Compound	Space group	Functional	Result
SrGa2UBr8	P2/m	HSE	maximum absolute local magnetic moment on U (atomic-sphere integration) 1.94 μB
C22H13IO2	P-1	r²SCAN+rVV10	E above hull 220 meV per atom; cohesive energy 5.48 eV per atom; volumetric mass density 1.77 g/cm³; ΔH_f (incl. SOC) -0.028 eV per atom
Ca2Cu3AlSi4	P-4m2	r²SCAN	unscreened Drude ħω_p 4.84 eV; smallest principal Drude plasma energy ħω_p 2.09 eV; lowest plasmon frequency 15.47 eV; solar energy absorption of an opaque layer 47 %; luminous transmittance of a 10 nm thick film 27 %; hyperbolic spectral bandwidth Δ(ħω) 0.05 eV
CaRh6Bi4	P-6m2	r²SCAN	intraband plasma frequency 2.89 eV; square root of the mean-square Fermi velocity 3.66 ×10⁵ m/s; ρ_0λ product 22.9 ×10⁻¹⁶ Ω m²; ω_p,min 2.77 eV; maximum plasma energy ħω_p 3.12 eV; ρλ along the most favorable axis 20.6 ×10⁻¹⁶ Ω m²
Tl2PuTa3O12	R-3m	r²SCAN	NN Ta–O separation 1.96 Å; NN Pu–O separation 1.99 Å; NN Tl–O separation 3.01 Å
ZnCoPu2O8	Cmmm	r²SCAN+U shifted to the HSE06 gap	optical absorption edge at 10 μm⁻¹ (direct transitions only) 1.99 eV; limiting efficiency of a 0.5-micrometre-thick solar cell based on the direct absorption spectrum 21.7 %
TaVPt2	Cmmm	r²SCAN	V quadrupolar coupling constant C_Q (absolute value) 1.88 MHz; maximum vanadium nuclear quadrupole resonance (NQR) frequency 0.389 MHz
HfTi2AuC	P4/mmm	r²SCAN	mean Bader charge on hafnium atoms 1.76 e; mean Bader charge on titanium atoms 1.48 e; mean Bader charge on gold atoms -2.40 e; mean Bader charge on carbon atoms -2.32 e